DFT results

atom of arsenic moving across linkage 21 (Si²⁺-O-Si⁴⁺, bond angle of 150 degrees) at the -1.2%-strained model B interface between Si(001) and SiO2 | r2SCAN (VASP, relaxed, arrangements: 3, force limit: 0.035, mesh: 3, spin orbit: False) | energy after the jump minus energy before 0.380 eV
aluminum substituted for germanium on the film side of the interface between amorphous Ti0.50(Si,Ge)0.50 and the Si0.5Ge0.5 substrate (sample 13, site 1, surrounded by 5 Ti and 1 Ge) | r2SCAN (VASP, unrelaxed, k points: 4) | dopant segregation energy referenced to the bulk -0.58 eV | shift in the Schottky barrier for electrons 0.008 eV
a Σ3(112) grain boundary in W with Si for its roomy atom | HSE06 (our DFT code, on a learned potential's structure, mesh ang: 24) | segregation energy per point defect -0.31 eV
Ga for Ge in plane 3 (site 3, with 2 Ge and 2 Si as neighbours) at a contact of amorphous Ti0.50(Si,Ge)0.50 on Si0.5Ge0.5, sample 10 | DFT (r2SCAN) | volume increase due to the dopant -3.86 Å^3 | residual energy after dopant removal 2e-05 eV | magnitude of the volume change remaining once the dopant is removed 0.072 Å^3
Σ9(221) Cu grain boundary with the atom at the expanded site removed | DFT (r2SCAN) | segregation energy per point defect -1.10 eV | GB energy 0.927 J/m^2 | volume expansion per unit boundary area 0.341 angstrom | RA product 0.196 fΩ m²
atomic oxygen on a -3% strained Co(0001) surface | HSE06 (VASP) | E_ads(O) from 1/2 to 1 ML 0.04 eV
P for Si in plane 3 (site 2, with 2 Ge and 2 Si as neighbours) at a contact of amorphous Ti0.50(Si,Ge)0.50 on Si0.5Ge0.5, sample 12 | DFT (r2SCAN) | volume increase due to the dopant -0.314 Å^3 | residual energy after dopant removal 0.0011 eV | magnitude of the volume change remaining once the dopant is removed 0.32 Å^3
oxygen chemisorbed on a one-atom-thick platinum overlayer on the (111) face of palladium at +2 percent strain | HSE06 (VASP, free layers: 3, layers: 6) | E_ads(O) from 1/2 to 1 ML 0.59 eV
Si hopping along O-Si⁴⁺-O in amorphous SiO2, model C (around 33: Si-O-Si 126° and 155°) | r2SCAN (VASP, relaxed, arrangements: 3) | energy after the jump minus energy before 0.140 eV
potassium diffusion via the Si²⁺–O–Si⁴⁺ bridge (across site 15, ∠Si–O–Si = 142°) in Si(001)/SiO2 interface model A | hybrid DFT (HSE06) | E_f (relative to the atom in c-Si) -6.47 eV
atomic oxygen on a +2% strained Zr(0001) surface | r2SCAN (VASP, free layers: 2, k points: 12, layers: 4) | O adatom adsorption energy (1/4 ML) -6.38 eV | vertical vibrational frequency of oxygen at a coverage of 1/4 monolayer 421 cm^-1
Sn for Si in plane 3 (site 2, with 1 Ge and 3 Si as neighbours) at a contact of amorphous Ti0.33(Si,Ge)0.67 on Si0.5Ge0.5, sample 4 | DFT (r2SCAN) | volume increase due to the dopant 7.81 Å^3 | residual energy after dopant removal 0.00070 eV | magnitude of the volume change remaining once the dopant is removed 0.24 Å^3